Calculated properties

formula	symmetry	theory	remark	result
NaTl₂UI₈	P2/m	r2SCAN+U	-	energy above the ground-state hull 88 meV atom⁻¹; volumetric mass density 4.97 g/cm^3
WMo2Te4S2	P3m1	r2SCAN+rVV10	-	average Bader charge of W 1.51 e; average Bader charge of Mo 0.63 e; average Bader charge of Te -0.30 e; average Bader charge of S -0.78 e
RbMn₃FeO₈	Cm	r2SCAN+U	-	largest spin magnetic moment in an atom-centered sphere 3.93 μ_B
MnNi₅Te	P4/mmm	r²SCAN	metallic, and in good metals electrons carry most of the heat	Pugh's ductility index (B/G) 2.18; compressional wave velocity 5.13 km s⁻¹; transverse sound velocity 2.74 km s⁻¹; mean sound velocity v_m 3.06 km s⁻¹; Debye temperature T_D 385 K; lower limit of lattice thermal conductivity 1.1 W m-1 K-1
Pd₃HgH	Pm3̄m	r²SCAN	-	Pd–H nearest-neighbor distance 2.03 angstrom; Pd–Hg nearest-neighbor distance 2.87 angstrom
Hf₃Ir₅B₂	P4/mbm	r²SCAN	-	density of states at the Fermi level with spin-orbit coupling 0.25 per eV per atom; cohesive energy E_c including the spin-orbit interaction 7.12 eV atom⁻¹
RbK₂InBr₄	P2/m	r2SCAN+rVV10	-	number of 4p electrons per rubidium atom in filled states 6.0; centroid of the occupied Rb 4p PDOS (E_VBM = 0) -9.93 eV; number of 3p electrons per potassium atom in filled states 6.0; centroid of the occupied K 3p PDOS (E_VBM = 0) -12.68 eV; number of 5s electrons per indium atom in filled states 1.9; centroid of the occupied In 5s PDOS (E_VBM = 0) -2.18 eV
Zr5Sn2Si2	Cmce	r²SCAN	-	ρλ product along the least favorable axis 41.2 ×10⁻¹⁶ Ω m²
La₃Pd₃Al₈	Immm	r²SCAN	-	plasma frequency 2.45 eV; r.m.s. Fermi speed 3.38 ×10⁵ m/s; ρ_0 × λ 30.3 ×10⁻¹⁶ Ω m²; smallest principal plasma frequency 2.14 eV; maximum plasma energy ħω_p 2.81 eV; product of resistivity and electron mean free path along the most favourable axis 24.4 ×10⁻¹⁶ Ω m²
Y₅SbSe₄	Immm	r2SCAN+rVV10	-	electric field gradient V_zz at Sb -2.34 ×10²¹ V/m²; quadrupole asymmetry parameter for antimony 0.91; Sb quadrupolar coupling constant C_Q (absolute value) 30.8 MHz; max. NQR freq. (Sb) 8.26 MHz
ScMn₆AlGe₅	P6̄m2	r²SCAN	-	log-log slope of magnetic moment versus volume 1.34; K 98.7 GPa
BaSr₂MgO	P4/mmm	r2SCAN+rVV10	-	400–700 nm absorption cross section per volume of a sphere in water in the small-particle limit 32 μm²/μm³; 700–1350 nm absorption cross section per volume of a sphere in water in the small-particle limit 14 μm²/μm³